Calculated properties

SrFeN2 in Cmce, +2.25% biaxial strain in the (100) plane, other dimensions held | DFT-PBEsol | density of states within about 0.4 eV of the Fermi level 0.638 states/eV per atom | energy relative to the unstrained cell 9.759 meV/atom | mean in-plane stress, positive in tension 4.743 GPa
Y2AlInN4 in Cmmm | hybrid DFT (HSE06) | volume 13 Å³ per atom